Simulation summary

rev-vdW-DF2 gives Ni(CO) on Ni-terminated δ-Ni2Si(100) (b < a < c setting) with 5.7 CO nm⁻² preadsorbed (1.05 nm² cell) a shortest bond from adsorbate Ni to surface Si of 2.34 Å, a shortest bond from adsorbate Ni to surface Ni of 2.37 Å, a Ni-C bond length within the adsorbate of 1.77 Å and a C-O bond length within the adsorbate of 1.15 Å.